DFT results

Compound	Symmetry	Theory	Remark	Formation energy per atom [eV atom⁻¹]
monoclinic Zr2MoCN	C2, monoclinic	MACE-MPA-0 (machine-learned potential)	-	-0.81
monoclinic Nb2V4N3	C2, monoclinic	LDA	-	-1.16
rhombohedral Pb2Zn3S2Te3	R3m, rhombohedral	PET-OMat-S (machine-learned potential)	-	-0.41
orthorhombic NbTaCr	Imma, orthorhombic	LDA	doubtful: it includes the strain energy of another functional's geometry	0.11
CsNaZn2P2	P-3m1	vdW-DF	-	-0.59
TaSi2C3	P3m1	AM05	-	0.02
CaGaP	P4/nmm	PBEsol	-	-0.72
tetragonal Cd3Ir2Ag	P4/mmm, tetragonal	r²SCAN	-	0.15
trigonal Cd5MgS5Se	P3m1, trigonal	r²SCAN	-	-0.94
monoclinic BaAg2SnS2Te2	C2, monoclinic	r²SCAN+SOC	-	-0.77
monoclinic Ag3HfF7	Cm, monoclinic	SevenNet-0 (machine-learned potential)	-	-2.25
tetragonal BeCdSn2As4	I-42m, tetragonal	r²SCAN	-	-0.22
trigonal GaBAsSb	P3m1, trigonal	PET-MAD-S 1.6 (machine-learned potential)	-	0.13
orthorhombic RbAuS2	Pmmm, orthorhombic	PET-OMat-S (machine-learned potential)	-	-0.58
tetragonal HfTiHg	P4/nmm, tetragonal	MS2	doubtful: it includes the strain energy of another functional's geometry	-0.06
monoclinic K2AuCuS2	C2/m, monoclinic	PBEsol	-	-0.72
rhombohedral ordered SrMg0.5Zn0.5	R3m, rhombohedral	r²SCAN+SOC	-	-0.06
trigonal SnB2O3F2	P31m, trigonal	SCAN+rVV10	-	-2.60
Mg3Ga2O6	R3m	MACE-MPA-0+D3(BJ) (machine-learned potential)	-	-2.47
L10 TaIr	-	rev-vdW-DF2	-	-0.61
Ti3Rh2Ag	P4/mmm	r²SCAN	-	-0.51
tetragonal Ca2LaY	P4mm, tetragonal	PBEsol	-	0.05
triclinic VNIBr3	P-1, triclinic	HSE06+D3(BJ)	-	-0.66
CoNi2Cu3Sn6	R-3	r²SCAN+rVV10	-	-0.08